DFT results

Within rev-vdW-DF2, Pb2AsTaO6 in Pmm2 is found to have a volume per atom of 14.6 A^3/atom.
Within PET-OMat-S (machine-learned potential), AlFe3 in No. 225 is found to have a volume per atom of 11.7 A^3/atom.
ordered SnSe0.5Te1.5 in No. 156 was studied in rev-vdW-DF2, where its volume per atom equals 30.6 A^3/atom.
C7Si5 in No. 8 was studied in r2SCAN meta-GGA, where its volume per atom equals 10.5 A^3/atom.